Computed values

polar-face SiO₂/4H-SiC structure with one Si atom near the interface replaced by C, 0.8 Å into the 4H-SiC from interface 1, the Si face, (0001), of 4H-SiC against SiO2, at a site bonded to 3 C + 1 O / HSE06 (remark: one site in one model; its depth differs with its charge; this method missed its lab check) / C1̄3 A_iso for the atom with the most unpaired spin in the +1 charge state: 207.7 MHz
near-interface C dangling bond (three C–Si back bonds) in Al₂O₃/4H-SiC(0001) after F addition, 1.0 Å into the 4H-SiC from its (0001̄) carbon-face interface with Al₂O₃ (interface 2) / HSE06 (remark: one site in one model; the passivant doesn't stay bonded at the defect; the defect moves or rebonds away from this site; this method missed its lab check) / C1̄3 A_iso for the atom with the most unpaired spin in the -1 charge state: 97.7 MHz